Calculated properties

Co4HfZrSi4 (space group P4/mmm), under uniaxial strain of +3.6% in the [110] direction by PBEsol -> volume 13.3 Å³ per atom
PtNi5 (space group Cmmm), under uniaxial strain of -2% in the [001] direction by PBE -> density of states within about 0.2 eV of the Fermi level 1.638 states/eV per atom, spin polarisation near the Fermi level -74.95 %, largest spin moment on one atom 0.685 μB, energy relative to the unstrained cell 2.405 meV/atom, uniaxial stress, positive in tension -3.010 GPa
RuPt (space group P-6m2), at 6 GPa by AM05 -> density of states within about 0.2 eV of the Fermi level 1.314 states/eV per atom, mean Fermi velocity 3.766 10⁵ m/s
Y4SbO4Cl (space group P2/m) by PBE -> formation energy -2.89 eV per atom
ordered GaP0.75As0.25 (space group I-42m) by GFN1-xTB (tight binding) -> bulk modulus 66 GPa
Ba2BiTaO6 (space group P4/mmm) by PBE -> volume 16.2 Å³ per atom
LiAuF6 (space group R-3), biaxially strained by +1.6% in the (0001) plane, cell otherwise fixed by PBEsol -> energy relative to the unstrained cell 0.605 meV/atom, mean in-plane stress, positive in tension 0.485 GPa
NbZrSi2O8 (space group I-4m2) by PET-OMat-S (machine-learned potential) -> volume 11.1 Å³ per atom